{"formula": "amorphous InGaZnO4 with 6.9 OH per nm²", "case": "band of the Ga-O stretch of OH bonded to Ga (one mode per cell) at the reacting site before the step O-H* + SiH3(NiPr2) → O-SiH3* + HNiPr2, 1.2 nm² cell", "xc": "rev-vdW-DF2", "remark": "such values missed their lab check in r2SCAN+rVV10; one small patch, and a learned potential made the glass", "harmonic frequency [cm⁻¹]": 641}
{"formula": "gaseous Mo(CH2CHCHCH2)2(SiH3)2", "xc": "ωB97X-D3(BJ)", "remark": "a species has a lower, rearranged form", "permanent dipole moment [D]": 2.37}
{"formula": "Cu_Si near the SiO2/Si(001) interface", "case": "3.6 Å into the Si from interface 1", "xc": "DFT-r2SCAN", "remark": "one site in one model; shallow levels aren't counted", "equilibrium charge state at E_F = E_VBM of Si [e]": 0.00, "stable charge q with the Fermi energy at the bottom of the Si conduction band [e]": -1}
{"formula": "MFM capacitor at 0 V (ferroelectric: Pca21 Hf0.5Zr0.5O2 (001), both electrodes: Ir (001))", "case": "8 cation planes thick, ordered alloy, fcc Ir strained to fit the film, abrupt single-domain model, polarization counted from cubic fluorite", "xc": "TASK on r²SCAN+rVV10 geometries", "remark": "not checked against measurements; the electrode is strained by up to 7.4%; an electrode reconstructed", "out-of-plane electric field in the film (negative when opposite to the polarization) [MV/cm]": 5.1}
{"formula": "hydroxylated hexagonal La2O3(0001), with 10.0 OH per nm²", "case": "surface O atom (bonded to 3 La, and to Al of the adsorbate; 0.3 Å below the adsorbate-free surface's top heavy atom) beside the adsorbed product of the step O-AlCl2* + H2O → O-AlCl(OH)* + HCl (earlier: AlCl3 monomer binds at O-H and loses Cl as HCl), coverage 0.83 per nm²", "xc": "HSE06 ΔSCF on r²SCAN+rVV10 geometries", "remark": "its lab check passed, but had no case like this; one of several forms of this termination; the surface is metastable, as it has a lower form; the substrate's O line converged slowly; the product may have lower forms; a little less sure, as it converged slowly", "O 1s core-level shift with respect to the substrate line [eV]": 0.77}
{"formula": "amorphous indium gallium zinc oxide with an atomic ratio of In:Ga:Zn = 2:3:1", "case": "O atom (neighbours Ga at 1.79 Å (which has 4 O), In at 2.08 Å (5 O), In at 2.11 Å (6 O)), defect-free, quenched sample 8, 1 eV broadening, energy scale calibrated to ZnO's measured peak", "xc": "LAK with a full core hole on r²SCAN geometries", "remark": "not checked against measurements; a learned potential made the glass", "O K-edge XANES peak height (absolute cross section, peak 1 of 3) [Mb]": 1.11, "cross section at the 2nd of 3 maxima in the O K-edge NEXAFS [Mb]": 0.82, "σ_abs at the 3rd of 3 O K-edge peaks [Mb]": 0.54}
{"formula": "SiCl3* on Mo3Si(110) (Si-terminated) with 11.8 N per nm² pre-adsorbed", "case": "1.35 nm² cell", "xc": "RPBE//rev-vdW-DF2", "remark": "the same calculation in rev-vdW-DF2 missed its lab check on clean surfaces; the surface itself rearranges; the layer rearranges into a lower form than its reference; may include a further rebuilding of the surface", "formation energy referenced to gas-phase HCl, SiH4 and H2 [eV]": -2.38, "E_ads − E_ads(clean surface), positive if weaker [eV]": 0.18}
{"formula": "Al(C2H5)3 adsorbed on the (100) facet of NiAl with Al as the terminating layer", "xc": "optB88-vdW//rev-vdW-DF2", "remark": "the same calculation in rev-vdW-DF2 missed its lab check on binding energies; some starts fell apart, so it may be short-lived", "Gibbs free energy change on adsorption (harmonic) at 200 °C and 10 Pa [eV]": -0.11, "Gibbs free energy change on adsorption (harmonic) at 300 °C and 10 Pa [eV]": 0.18, "Gibbs free energy change on adsorption (harmonic) at 400 °C and 10 Pa [eV]": 0.46}
{"formula": "O vacancy with 2 La in place of 2 Hf beside it near the interface of orthorhombic HfO2(100) on amorphous SiO2", "case": "0.7 Å into the orthorhombic HfO2 from interface 1", "xc": "DFT-r2SCAN", "remark": "one site in one model; one charge is only metastable; includes a wider rearrangement of the stack; the same calculation in HSE06 missed its lab check", "ε(0/-1) − E_VBM (orthorhombic HfO2) [eV]": 5.09}
{"formula": "hydroxylated monoclinic HfO2 (001) facet with 7.6 μ-OH groups per nm²", "case": "C atom (in CHO2; bonded to H and 2 O) of reacted HCOOH (split into CHO2 (on Hf) and H (on O)), coverage 0.95 per nm²", "xc": "r²SCAN+rVV10", "remark": "other products may be lower", "d_C-H [angstrom]": 1.10, "length of the shortest carbon–oxygen bond [angstrom]": 1.24, "maximum C–O bond length [angstrom]": 1.27, "vertical position with respect to the top non-H surface atom prior to adsorption [angstrom]": 1.9}
{"formula": "atomic I adsorbed on Al-terminated γ-TiAl(110) precovered with 17.5 Al per nm²", "case": "1.37 nm² cell", "xc": "rev-vdW-DF2", "shortest I-Al distance (adsorbate I, surface Al) [angstrom]": 2.75}
{"formula": "third intermediate in the aqueous cleavage of the Si-O bond of SiF3-OTi(OH)3 (a cluster model of a silicate of Ti) by HF", "case": "3 further explicit waters, etchant at 1 mol/L, associative path; at this point: adduct", "xc": "B3LYP-D4/C-PCM", "length of the Si–O bond to the leaving group [angstrom]": 1.809}
{"formula": "amorphous In-Ga-Zn oxide (In:Ga:Zn = 1:2:1)", "case": "O atom (neighbours Ga at 1.84 Å (which has 4 O), Zn at 2.00 Å (4 O), In at 2.07 Å (6 O)), defect-free, quenched sample 6, 1 eV broadening, energy scale calibrated to ZnO's measured peak", "xc": "LAK with a full core hole on r²SCAN geometries", "remark": "not checked against measurements; a learned potential made the glass", "O K-edge XANES peak height (absolute cross section, peak 1 of 3) [Mb]": 0.97, "cross section at the 2nd of 3 maxima in the O K-edge NEXAFS [Mb]": 0.58, "σ_abs at the 3rd of 3 O K-edge peaks [Mb]": 0.39}
{"formula": "a bilayer of HfSSe (Se-Hf-S from the bottom) on SnS2 midway between AbC AbC and AbC BcA stacking", "case": "sites lettered from the bottom, anions in capitals, strained to a common lattice", "xc": "optB86b-vdW", "remark": "not checked against measurements; sensitive to the choice of valence shells", "E − E(AbC AbC) [meV per unit cell]": 24.32, "interlayer distance between facing atomic planes [angstrom]": 3.137}
{"formula": "dissociation of adsorbed SiIOH into SiOH* and I* on Si-terminated Mo5Si3(110)", "xc": "harmonic transition-state theory on r²SCAN+rVV10//rev-vdW-DF2", "remark": "the same calculation in rev-vdW-DF2 missed its lab check on barriers", "log10 of the forward rate constant in s⁻¹ at 200 °C": 9.2, "log10 of the forward rate constant in s⁻¹ at 300 °C": 9.8, "log10 of the forward rate constant in s⁻¹ at 400 °C": 10.2, "log₁₀(k_−1/s⁻¹), reverse step, per site with θ = 1 for each reacting adsorbate, T = 300 °C": 3.9}
{"formula": "α-cristobalite SiO2(101) with 4.9 single silanols per nm²", "case": "reaction O-H* + Mn(iPr-amd)2 → O-Mn(iPr-amd)* + HiPr-amd (first ligand exchange; iPr-amd = N,N'-diisopropylacetamidinato), 1.63 nm² cell", "xc": "transition-state theory on r²SCAN+rVV10", "remark": "this method missed its lab check on barriers; a lower path may exist; a second program differs on some of this step's energies; the products lie above the transition state", "log10(k/s⁻¹) from the adsorbed state at 100 °C": 11.9, "log10(k/s⁻¹) from the adsorbed state at 200 °C": 12.1}
{"formula": "amorphous indium gallium zinc oxide with an atomic ratio of In:Ga:Zn = 1:3:6", "case": "Zn atom (bonded to 4 O; 3.04 Å from the defect) at an O vacancy (charge +2; the missing O was bonded to 1 In and 3 Zn; nearest metals Zn at 2.2 Å, Zn at 2.2 Å, Zn at 2.3 Å, In at 2.4 Å and Zn at 3.0 Å)", "xc": "DFT-r2SCAN", "remark": "not checked against measurements; a learned potential made the glass; includes a lasting rearrangement of the glass; without the cell's charged background, about 0.2 eV higher per unit of positive charge; with the core hole its sign may differ", "ΔE_B(Zn 1s, initial state) with respect to the pristine-film Zn average [eV]": 0.05, "defect-induced initial-state shift in the Zn 1s binding energy of the same atom [eV]": 0.57}
{"formula": "reduction of [TiF(OH)(H2O)4]²⁺ by e⁻ and H⁺ to [TiF(H2O)5]²⁺ in water", "xc": "ωB97M-V/SMD//B3LYP-D4 with 12 explicit outer waters", "remark": "the method's mean absolute error on like measurements is 0.19 V; a structure keeps a stray imaginary mode", "E°_red (vs. SHE) [V]": 0.46}
{"formula": "gaseous Si(SiH3)Cl", "case": "name: chloro(silyl)silicon", "xc": "binary-encounter-Bethe (BEB) theory on Hartree-Fock orbitals with an ωB97M-V threshold", "remark": "this method missed its lab check", "maximum total electron ionization cross section σ_max [Å²]": 11.3}
{"formula": "zinc blende ZnO with La on 8.33% of the cation sites and compensating vacancies on 4.17% of the cation sites", "case": "stress-free, one quasi-random Zn42La4O48 cell", "xc": "DFT-r2SCAN", "remark": "not checked against measurements", "total energy relative to the wurtzite structure [meV per formula unit]": 5.3}
{"formula": "Nb2O5 glass", "case": "one triplet O2 molecule, at one cell's bottleneck, in a ring of 6 Nb and 6 O atoms, centred 2.33 Å from the nearest atom of the undisturbed glass, closest contact O to O 2.57 Å", "xc": "r²SCAN on r²SCAN+rVV10 geometries", "remark": "not checked against measurements; a learned potential made the glass; bonds of the glass change; the search can miss sites where the gas takes an electron or reacts", "overall permeation barrier along the optimal minimum-energy path (MEP) through the glass, referenced to the isolated gas species [eV]": 0.65, "migration barrier from the lowest-energy site to the highest saddle point on the most favorable path through the glass [eV]": 0.81}
{"formula": "atomic Cl adsorbed on Ni/Si-terminated NiSi(111) precovered with 1.9 dmap per nm²", "case": "1.54 nm² cell, dmap: 1-dimethylamino-2-propoxide", "xc": "r²SCAN+rVV10//rev-vdW-DF2", "remark": "the same calculation in rev-vdW-DF2 missed its lab check on clean surfaces; the layer has a lower arrangement that the search missed", "E_ad (negative = bound) [eV]": -4.02}
{"formula": "amorphous In-Zn oxide (In:Zn = 1:5)", "case": "Zn atom (neighbours O at 1.91, 1.94 and 1.96 Å; H at 1.67 Å; nearest metal Zn at 2.76 Å; 1.67 Å from the defect) at interstitial H (charge -1; as H on metal; nearest metals Zn at 1.7 Å, Zn at 1.7 Å, Zn at 1.9 Å, Zn at 3.1 Å and Zn at 3.2 Å)", "xc": "LAK ΔSCF on r²SCAN geometries", "remark": "not checked against measurements; a learned potential made the glass; usually not the lowest form at this charge; without the cell's charged background, about 0.2 eV higher per unit of positive charge", "Zn 2p chemical shift in binding energy, referenced to the average of all Zn sites in the defect-free film [eV]": 0.42}
{"formula": "amorphous indium gallium zinc oxide with an atomic ratio of In:Ga:Zn = 1:4:1", "case": "O atom (bonded to 3 Ga; 2.98 Å from the defect) at an O vacancy (charge 0; the missing O was bonded to 1 In and 3 Ga; nearest metals Ga at 1.5 Å, Ga at 2.0 Å, Ga at 2.4 Å, In at 2.5 Å and Ga at 3.2 Å)", "xc": "DFT-r2SCAN", "remark": "not checked against measurements; a learned potential made the glass; with the core hole its sign may differ", "ΔE_B(O 1s, initial state) with respect to the pristine-film O average [eV]": -0.22, "defect-induced initial-state shift in the O 1s binding energy of the same atom [eV]": 0.15}